Calculated properties

## bare Si(100), with buckled dimers (p(2×2)) versus methylated amorphous SiO2 (a model of SiOCH), with 2.8 Si-CH3 and 1.4 OH per nm², initial uptake of SiH3Cl with no inhibitor, precursor at 10 Pa
transition-state theory on r2SCAN+rVV10 (no better than guessing on published processes) results
remark: this method missed its lab check on sticking probabilities; first steps on ideal surfaces, not a film's selectivity; one patch of a glass that a learned potential made; the slab may have a lower form; this approach missed its lab check on selectivity
common logarithm of the uptake rate on bare Si normalized to that on SiOCH at 400 °C: 7.1
common logarithm of the uptake rate on bare Si normalized to that on SiOCH at 500 °C: 6.2
common logarithm of the uptake rate on bare Si normalized to that on SiOCH at 600 °C: 5.0